r²SCAN gives Hf$_2$Zr$_6$ON (#225) a density of states within about 0.2 eV of the Fermi energy of 0.771 states/eV per atom.

HSE06 gives NpB2Ge (R-3m) a density of states within about 0.4 eV of the Fermi energy of 0.286 states/eV per atom, a spin polarization near E$_F$ of 8.71 % and a largest on-site spin moment of 3.481 μB.

r²SCAN gives PtMg7 (Fm-3m) a theoretical band gap of 0.00 eV.

PET-OMAD-S (machine-learned potential) gives Ru2As3P (Pm) (-2.4% biaxial strain in the (001) plane) an average volume per atom of 15.5 Å³ per atom.

rVV10 predicts that C31H19N3 (Cc) has a CBM effective mass of 5.91 m_0.

optPBE-vdW predicts that Ba$_4$SnGeBi$_4$ (#8) has an E$_{form}$ of -0.73 eV atom⁻¹.

PBEsol gives Zr$_5$Se$_4$ (#87) a theoretical band gap of 0.00 eV.

PBEsol gives Li$_4$HF$_3$ (#221) (+0.75% strain applied along the [111] axis) a CBM effective mass of 1.24 m_0.

B3LYP predicts that chalcopyrite zinc tin phosphide (#122) ((001)-plane biaxial strain: -1%) has a theoretical E$_g$^dir of 1.956 eV and a median of the optical transition energies of 5.121 eV. As measured, unstrained ZnSnP2 (I-42d) has a band gap of 1.66 eV.

HSE03 predicts that Pt$_4$Cu$_2$Se$_3$S$_3$ (#156) (in the Pt$_4$Ag$_2$Se$_3$S$_3$ lattice) (remark: doubtful) has a theoretical band gap of 0.48 eV.

PBEsol gives Cd$_3$Hg$_2$S$_3$Te$_2$ (#119) (+2.4% strain along the [001] axis, no transverse cell relaxation) an energy relative to the unstrained structure of 2.692 meV atom⁻¹ and a uniaxial tensile stress (negative in compression) of 1.413 GPa.

PBEsol0 gives Zn$_4$SbP$_3$Br$_4$ (#8) a theoretical E$_g$^dir of 1.771 eV.

r²SCAN gives TaNb2Si6 (P1) a density of states within about 0.4 eV of the Fermi energy of 0.296 states/eV per atom and an energy per atom referenced to the C222 atomic arrangement of 0.065 meV atom⁻¹.

r²SCAN predicts that Ti$_2$InN (#166) has a density of states within about 0.2 eV of the Fermi energy of 0.586 states/eV per atom, an average band velocity magnitude at E$_F$ of 2.644 10⁵ m/s, a shear modulus (VRH average) of 83.12 GPa, an E$_{VRH}$ of 209.4 GPa, an elastic stiffness coefficient c$_{11}$ of 259.8 GPa and an elastic stiffness coefficient c$_{12}$ of 53.41 GPa.

LDA predicts that BeHg$_3$S$_4$ (#215) has a theoretical band gap of 0.25 eV.

PET-OMat-S (machine-learned potential) gives Rh$_2$Pd$_3$ (#166) an average volume per atom of 14.8 Å³ per atom.